Task: estimate the rSCAN result for MgSnS$_{2}$ (P4/mmm) (remark: doubtful: it includes the strain energy of another functional's geometry).
Answer: energy difference ΔE with respect to the Pmmm ordered configuration 54.55 meV per atom

Q: What does vdW-DF-cx give for VZnHgGa (Pmma) (remark: doubtful: it includes the strain energy of another functional's geometry)?
A: The energy difference ΔE with respect to the Pmmm ordered configuration is 7.804 meV per atom.